Simulation summary

Within PBEsol+D3, PNO2F6 (Cmmm) (at 2 GPa) (remark: doubtful: it relaxed to a cell whose proportions differ from the given one's by over 8%) is found to have a calculated smallest direct gap of 2.818 eV.